DFT results

formula  symmetry  system  functional  remark  result  lab value
Ir3Ge  Pm-3m  -  MS-B86bl  -  volume per atom 14.1 Å³/atom  -
Cs₆RbKHg₄P₄  No. 8  -  mBEEF  -  me* 1.10 m_e  -
LiCoN  No. 31  +1.5% biaxial strain in the (010) plane  DFT-HSE06  -  calculated band gap 0.00 eV  -
C₆H₃F₃  No. 15  -  DFT (LDA)  -  me* 2.92 m_e  -
SmOBr  R-3m  -  SevenNet-l3i5 (machine-learned potential)  without LO-TO splitting  highest optical phonon frequency at Γ 474 cm-1  -
Mg₂AlBiO₆  No. 146  -  MACE-MPA-0 (machine-learned potential)  -  volume per atom 11.1 Å³/atom  -
SrCaY4O8  Amm2  -1.2% biaxial strain in the (001) plane  DFT-r2SCAN  -  strain-induced change in total energy 3.469 meV atom⁻¹; mean in-plane stress σ∥ (positive = tensile) -2.999 GPa  -
UPtGa  No. 189  -  DFT-HSE06  -  calculated band gap 0.00 eV  band gap 0 eV (ZrNiAl type, a metal, no gap)
Tl2NbO3F  I4mm  -  PET-OMat-S (machine-learned potential)  -  volume per atom 17.8 Å³/atom  -
Hf₃Zr₂RuN₆  No. 156  -  rSCAN  -  DOS within ~0.4 eV of EF 0.304 states/eV per atom  -
B6As  R-3m  +1.5% shear strain between [0001] and [11-20]  DFT (LDA)  doubtful  hole effective mass (harmonic mean over directions) 0.781 m_e  -
Hf₄C₃S  No. 65  -  DFT (LDA)  -  DOS within ~0.2 eV of EF 0.240 states/eV per atom  -
Li₂TlGaSe₄  No. 39  -  DFT-r2SCAN  -  me* 0.24 m_e  -
CaIr₂In₂  No. 139  +2% uniaxial strain along [001]  vdW-DF-C09  -  DOS within ~0.2 eV of EF 0.472 states/eV per atom; strain-induced change in total energy 2.058 meV atom⁻¹; uniaxial stress (tension positive) 1.757 GPa  -
Xe  No. 225  -  rVV10  -  me* 0.35 m_e  -
MnTe₂  No. 166  -  DFT-HSE06  -  magnetic moment per atom 1.04 Bohr magnetons per atom  -